Calculated properties

Calculations on the (001) facet of monoclinic PdNiSn4 in P2_1/c (10.2 Å thick film) with HSE06 (remark: doubtful: it includes the strain energy of another functional's geometry) yield a surface energy of 0.5 J/m².
Calculations on the (001) surface of IrPt in I41/amd (7.8 Å film) with PBEsol yield a theoretical band gap of 0.0 eV.